{"compound": "V_O near the SiO₂/Si(111) interface", "system": "a-SiO₂ side, 2.4 Å from interface 1, site with 2 Si nearest neighbors", "method": "HSE06", "remark": "one site in one model; one charge is only metastable; the carrier is trapped on other atoms nearby; its rebonding leaves an atom further out short of a bond; this method missed its lab check; includes rebonding", "vertical level above valence band of Si (charge +1 to 0) [eV]": 1.11, "relaxation energy after the vertical transition (charge +1 to 0) [eV]": 1.85, "mass-weighted displacement ΔQ between the charge states (+1/0) [amu^½ Å]": 19.2}